tetragonal MnBaSi (P4/nmm, tetragonal) | LDA | magnetization M 0.78 μB per atom